Computed values

According to r2SCAN meta-GGA, LaAgNb2O7 (I-4m2) (remark: without LO-TO splitting) has a highest phonon wavenumber at q = 0 (without LO–TO splitting) of 899 cm⁻¹. At the r2SCAN and HSE06 level, Zn2MnWN4 (I-42m) (remark: signs depend on the cell's orientation) shows a d14 of -2.8 pC/N and a d36 of -6.4 pC/N.